Simulation summary

crystal & case & theory & distance from the Ir atom to its nearest neighbour, N (charge -1) [Å] & displacement of the Ir atom from the lattice site (charge -1) [Å] & distance from the Ir atom to its nearest neighbour, N (charge -3) [Å] & displacement of the Ir atom from the lattice site (charge -3) [Å] \\
\hline
hexagonal BN & iridium on the boron site & r2SCAN+rVV10 & 1.99 & 1.35 & 2.07 & 1.05 \\